DFT results

With r2SCAN, we obtain for Th2Au3Zn (Imm2, #44) a volume of 22 Å³ per atom.
With r2SCAN+rVV10, we obtain for In2Sn2Se5 (C2/m, #12) a V_zz(In) of 12.7 ×10²¹ V/m², an asymmetry parameter η of the In EFG tensor of 0.69, an absolute value of the nuclear quadrupole coupling constant of indium of 238 MHz, a position of the highest-frequency peak in the indium NQR spectrum of 38.1 MHz, a V_zz(Sn) of -7.57 ×10²¹ V/m² and an asymmetry parameter η of the Sn EFG tensor of 0.22.
With r2SCAN+rVV10, we obtain for YScSb2 (R-3m, #166) an imaginary part of the dielectric constant due to interband transitions at 0.5 eV of 3.8, an imaginary part of the dielectric constant due to interband transitions at 0.75 eV of 1.1, an imaginary part of the dielectric constant due to interband transitions at 1 eV of 12, an imaginary part of the dielectric constant due to interband transitions at 1.25 eV of 16, an imaginary part of the dielectric constant due to interband transitions at 1.5 eV of 16 and an imaginary part of the dielectric constant due to interband transitions at 2 eV of 14.
Calculations on ErCo(CN)6 (P63/mmc) with r2SCAN yield a valence-band separation E_v1 − E_v2 of 0.00 eV.
Calculations on MgZn2MnS4 (I-42m, #121) with r2SCAN shifted to the HSE06 gap yield a refractive index in the long-wavelength limit of 2.19, an electronic part of the relative permittivity (ε_el) of 4.77, a refractive index n (λ = 589 nm) of 2.27, a long-wavelength birefringence of 0.012, a Δn(589 nm) of 0.016 and an Abbe number of 20.
With HSE06, we obtain for Cs2ScW3O12 (R-3m, #166) a calculated E_gap of 0.0 eV.
Calculations on Co2Pt2GeSi (P4mm, #99) with r2SCAN yield a ρλ product along the least favorable axis of 24.6 ×10⁻¹⁶ Ω m² and a spin polarization P of the electric current of -12 %.
With r2SCAN+rVV10, we obtain for AgAsSe3F6 (C2/m, #12) a band gap pressure coefficient of -34.0 meV/GPa, a calculated hydrostatic deformation potential of the gap (dE_g/dlnV) of 0.97 eV, a calculated V(∂E_g^dir/∂V) of 0.65 eV and a bulk modulus B of 28.4 GPa.